Simulation summary

## Mg2MnF6 (P-31m)
DFT-HSE06 results
calculated band gap: 6.19 eV

## C18H12Br2MnN6 (P-1)
r2SCAN+rVV10 results
calculated band gap: 1.23 eV

## KCd(CO3)2 (C2/c)
DFT-HSE06 results
calculated band gap: 0.00 eV

## Tl2Mg3Br8 (C2/m)
r2SCAN+rVV10 results
calculated band gap: 4.07 eV

## Na3ZrF7 (Cm)
DFT-r2SCAN results
calculated band gap: 7.09 eV

## Zn(NO3)2 (R-3)
DFT-HSE06 results
calculated band gap: 5.34 eV

## C12H10Cl3N2Sb (P-1)
DFT-HSE06 results
calculated band gap: 2.68 eV

## KBaGdWO6 (F-43m)
DFT-HSE06 results
calculated band gap: 3.87 eV